First-principles data

Formula	System	Method	Calculated bandgap [eV]
Sc2HfGa	(110) film, about 9 Å thick (on the ordered crystal's own axes)	HSE06	0.00